Computed values

With r2SCAN+rVV10, we obtain for the band of the Si-O stretch of OH bonded to Si (mixed with the motion of the slab's own bonds; bend of OH bonded to Si; the higher in wavenumber of 2 such; 6 modes per cell) at the reacting site after the step Zr-O-H* + HfCl4 → Zr-O-HfCl3* + HCl (earlier: ZrCl4 binds at O-H and loses Cl as HCl, then H2O replaces the grafted group's Cl with OH, releasing HCl (three times)) on α-cristobalite SiO2(101) surface with 4.9 single silanol groups per nm² (1.6 nm² per periodic cell) (remark: not checked against measurements; the product may have lower forms) an infrared intensity (per cell, field normal to the surface) of 70 km/mol.